Simulation summary

We ran r2SCAN+D4 on tetragonal Ba2MgS2Br2 (I4/mmm, #139) (ε_biax = +3.6% in the (001) plane, all other strains zero) and found that its average in-plane stress (tensile positive) is 3.143 GPa.
When tetragonal LaNd2SnO (P4/mmm, #123) (ε_biax = +2% in the (001) plane, all other strains zero) is calculated with HSE06 hybrid DFT, the average in-plane stress (tensile positive) is 3.153 GPa.
We ran r2SCAN meta-GGA on cubic CaInF6 (Fm-3m, #225) ((001) in-plane biaxial strain of +3%) and found that its average in-plane stress (tensile positive) is 3.445 GPa.
When monoclinic CaOF (C2/m, #12) (ε_biax = +3.6% in the (001) plane, all other strains zero) is calculated with r2SCAN meta-GGA, the average in-plane stress (tensile positive) is 6.473 GPa.
When orthorhombic In4GaAsSb4 (Imm2, #44) ((001) in-plane biaxial strain of -0.8%) is calculated with r2SCAN meta-GGA, the average in-plane stress (tensile positive) is -0.568 GPa.
We ran r2SCAN meta-GGA on monoclinic InGa3N3Sb (Cm, #8) (ε_biax = +2.4% in the (001) plane, all other strains zero) and found that its average in-plane stress (tensile positive) is 3.035 GPa.
We ran mBEEF on tetragonal InBi (P4/nmm, #129) ((110) in-plane biaxial strain of +2.4%) and found that its average in-plane stress (tensile positive) is 0.931 GPa.
We ran PBEsol+D3(BJ)-ATM+SOC on tetragonal Sb2InSn (P4/mmm, #123) (ε_biax = -3% in the (001) plane, all other strains zero) and found that its average in-plane stress (tensile positive) is -6.716 GPa.
When C4H16B5NO11 (P1) (-1.5% biaxial strain in the (001) plane) is calculated with r2SCAN+rVV10, the average in-plane stress (tensile positive) is -0.485 GPa.
We ran r2SCAN meta-GGA on tetragonal Sr2Zn3Ga4Si (P-4m2, #115) (ε_biax = +1.6% in the (001) plane, all other strains zero) and found that its average in-plane stress (tensile positive) is 2.018 GPa.
When cubic SmIr3B (Pm-3m, #221) ((001) in-plane biaxial strain of +1.5%) is calculated with r2SCAN meta-GGA, the average in-plane stress (tensile positive) is 6.223 GPa.
When Hg2CuTi-type Mn2CoGe ((001) in-plane biaxial strain of -1.5%) is calculated with r2SCAN meta-GGA (remark: doubtful: the run may have ended in a false, metastable or unconverged electronic or spin state), the average in-plane stress (tensile positive) is -0.113 GPa.
When orthorhombic TiMo2TaSi4 (Pmm2, #25) (ε_biax = +2.4% in the (100) plane, all other strains zero) is calculated with r2SCAN meta-GGA, the average in-plane stress (tensile positive) is 9.308 GPa.
When tetragonal In8As7Sb (P-4m2, #115) ((001) in-plane biaxial strain of +3.6%) is calculated with GAM, the average in-plane stress (tensile positive) is 1.974 GPa.
When LaMnIn5 (P4/mmm) (-0.5% biaxial strain in the (100) plane) is calculated with r2SCAN meta-GGA (remark: doubtful), the average in-plane stress (tensile positive) is -0.633 GPa.
When Hf5RhRu4 (P4/mmm) (+2% biaxial strain in the (001) plane, other dimensions held) is calculated with r2SCAN meta-GGA, the average in-plane stress (tensile positive) is 9.328 GPa.
We ran DFT-LDA on tetragonal MnN (I4/mmm, #139) (ε_biax = +2% in the (001) plane, all other strains zero) and found that its average in-plane stress (tensile positive) is 10.74 GPa.
We ran DFT (PBEsol) on trigonal CdZn7O8 (P3m1, #156) (ε_biax = +2% in the (11-20) plane, all other strains zero) and found that its average in-plane stress (tensile positive) is 5.710 GPa.
We ran HSE06 hybrid DFT on monoclinic CoRu5Sn6 (C2/m, #12) ((001) in-plane biaxial strain of -1.2%) (remark: doubtful) and found that its average in-plane stress (tensile positive) is -2.821 GPa.
When PbMgSn3Se2Te3 (Amm2) (-0.5% biaxial strain in the (001) plane) is calculated with DFT (PBEsol), the average in-plane stress (tensile positive) is -0.717 GPa.
We ran WC on tetragonal CoNiP (P4/nmm, #129) ((100) in-plane biaxial strain of +3%) and found that its average in-plane stress (tensile positive) is 8.274 GPa.
When Sn3Ge12Si (R3m) (-1.6% biaxial strain in the (0001) plane) is calculated with r2SCAN meta-GGA, the average in-plane stress (tensile positive) is -2.575 GPa.
When orthorhombic BaSrGa6AlIn (Imm2, #44) ((010) in-plane biaxial strain of +1%) is calculated with r2SCAN meta-GGA, the average in-plane stress (tensile positive) is 0.904 GPa.
When rhombohedral KRuO3 (R-3, #148) ((0001) in-plane biaxial strain of +4.5%) is calculated with r2SCAN meta-GGA, the average in-plane stress (tensile positive) is 11.94 GPa.
We ran DFT (PBEsol) on Mg4WTe3O16 (C2) (-3% biaxial strain in the (001) plane, other dimensions held) and found that its average in-plane stress (tensile positive) is -11.03 GPa.
We ran DFT (PBEsol) on LaAsO4 (I41/amd) (-3% biaxial strain in the (001) plane, other dimensions held) and found that its average in-plane stress (tensile positive) is -8.952 GPa.
When tetragonal WFe2Ni (P4/mmm, #123) ((001) in-plane biaxial strain of +0.8%) is calculated with DFT (PBEsol), the average in-plane stress (tensile positive) is 2.520 GPa.
When trigonal Pb5MgSe3Te3 (P3m1, #156) (ε_biax = -4.5% in the (11-20) plane, all other strains zero) is calculated with DFT (PBEsol), the average in-plane stress (tensile positive) is -6.694 GPa.
When triclinic C8H10N14O4 (P-1, #2) ((001) in-plane biaxial strain of -2%) is calculated with PET-OMat-S+D3(BJ) (machine-learned potential), the average in-plane stress (tensile positive) is -0.628 GPa.
We ran MACE-MPA-0+D3(BJ) (machine-learned potential) on tetragonal ZnAc2O4 (I4/mmm, #139) ((001) in-plane biaxial strain of -0.5%) and found that its average in-plane stress (tensile positive) is -1.282 GPa.
We ran SOGGA on trigonal Mg3Pd4Ga2 (P-3m1, #164) (ε_biax = +2.4% in the (0001) plane, all other strains zero) and found that its average in-plane stress (tensile positive) is 6.287 GPa.
We ran DFT (PBEsol) on tetragonal Ni2GeSi (P4/nmm, #129) ((001) in-plane biaxial strain of -1.5%) and found that its average in-plane stress (tensile positive) is -4.588 GPa.